ordered Ge₀.₅Si₀.₅O₂ (P2₁) / GGA-PBE / calculated electronic band gap: 4.21 eV
sodium iodide (Fm-3m), at 3 GPa / GW (G₀W₀@PBE) / calculated electronic band gap: 5.95 eV; vs experiment: NaI (Fm-3m) at ambient pressure: band gap = 5.96 eV (from Wannier series limit, n=1 and 2 lines, optical exciton series)
ordered Mg₀.₅Zn₀.₅TiO₃ (C2/c) / HSE06 hybrid DFT / calculated electronic band gap: 5.26 eV
ordered MoS₁.₅Te₀.₅ (P3m1), +1% uniaxial strain along [11-20], other dimensions held / DFT-LDA (remark: doubtful: the gap is so narrow that the bands may be crossed or inverted) / calculated electronic band gap: 0.10 eV